Calculated properties

formula; method; remark; result
Co2FeGa(111)/WSi2(110) interface; r²SCAN+rVV10; -; "work of separation 4.57 J/m²; shortest distance across 2.19 Å; contact potential -0.217 eV"
amorphous SiO2/HfO2 with an oxide layer of 75% Y and 25% Nb; DFT-r2SCAN; a learned potential made the glass; "threshold shift -0.374 V; added thickness 2.73 Å; energy per cation from its crystalline oxide -0.102 eV"